Simulation summary

crystal & symmetry & case & method & result \\
\hline
gallium carbide (Ga$_{13}$C$_{2}$) & R-3m & - & PET-OMat-S (machine-learned potential) & G$_{VRH}$ 34.16 GPa; Hill-averaged Young's modulus 85.74 GPa; elastic stiffness coefficient c$_{11}$ 98.90 GPa; elastic stiffness coefficient c$_{12}$ 36.47 GPa; elastic stiffness coefficient c$_{13}$ 29.90 GPa; elastic stiffness coefficient c$_{33}$ 137.9 GPa \\
Sn2AsTe & R3m & (11-20) surface, 6.1 Å film & SCAN+rVV10 & DOS near E$_{F}$ (about ±0.2 eV) 0.352 states/eV per atom \\